Computed values

Compound, System, Functional, Cell angle beta [deg], Volume/cation [Å³]
monoclinic P21/c HfO2 co-doped with La (9.38%) and V (9.38%) on the cation sublattice, "fully relaxed, single Hf26La3V3O64 SQS", r²SCAN+rVV10, 97.5, 35.16
monoclinic (P21/c) HfO2 with Se on 1.56% of the anion sites, "stress-free, Hf32O63Se cell", r²SCAN+rVV10, 99.1, 34.44
Y-substituted m-phase Hf0.25Zr0.75O2 (P21/c) with an Y cation fraction of 6.25% and a compensating O-vacancy fraction of 1.56%, "fully relaxed, single Zr23Hf7Y2O63 SQS", r²SCAN+rVV10, 99.2, 35.36